First-principles data

Calculations on Ba2Bi2O2TeS2 in C2/m with MS0 (remark: doubtful: it includes the strain energy of another functional's geometry) yield an energy of mixing from Ba2Bi2O2S3 and Ba2Bi2O2Te3 in the C2/m structure of 25.79 meV/atom.